Simulation summary

r2SCAN+rVV10//rev-vdW-DF2 predicts that Rh(EtCp)(cod) adsorbed on Rh(111) precovered with 5.7 NH per nm² (1.57 nm² cell, cod: 1,5-cyclooctadiene) (remark: the same calculation in rev-vdW-DF2 missed its lab check on clean surfaces; the slab's lower magnetic state isn't used; it binds differently on the clean surface) has a change in adsorption energy relative to the clean surface (positive = weaker binding) of 0.70 eV.
optB88-vdW//rev-vdW-DF2 predicts that the CH₂CH₂OH adsorbate on the Ir(111) slab with a pre-existing adlayer of 1.9 Cp rings/nm² (lateral cell area: 1.61 nm²) (remark: the same calculation in rev-vdW-DF2 missed its lab check on clean surfaces; the layer has a lower arrangement that the search missed; the clean surface's cell may differ in width) has a change in adsorption energy relative to the clean surface (positive = weaker binding) of 0.18 eV.
rev-vdW-DF2 gives RuO(chd) adsorbed on Ru(10-15) precovered with 11.8 O per nm² (1.35 nm² cell, chd: 1,3-cyclohexadiene) (remark: this method missed its lab check on clean surfaces; the layer rearranges into a higher form than its reference, and a lower one may exist; an adsorbed state may be short-lived; the search may have missed a lower arrangement of the layer; it binds differently on the clean surface) a change in adsorption energy relative to the clean surface (positive = weaker binding) of 3.21 eV.
optB88-vdW//rev-vdW-DF2 gives CH3 adsorbed on Co/Si-terminated CoSi(100) precovered with 2.6 acac per nm² (1.56 nm² cell, acac: acetylacetonate) (remark: the same calculation in rev-vdW-DF2 missed its lab check on clean surfaces; the clean surface's cell may differ in width) a change in adsorption energy relative to the clean surface (positive = weaker binding) of 0.65 eV.